DFT results

rev-vdW-DF2 gives the band of the bend of OH bonded to Al and Si (one mode per cell) at the reacting site after the step O-SiMe3* + AlMe2(OiPr) → O-AlMe(OiPr)* + SiMe4 (earlier: SiMe3(NMe2) binds at O-H and loses NMe2 as HNMe2) on Q³ α-cristobalite SiO2(101) surface (4.9 SiOH nm⁻²) (in-plane cell area of 1.6 nm²) (remark: such values missed their lab check in r2SCAN+rVV10; the product may have lower forms) a harmonic frequency of 1119 cm⁻¹.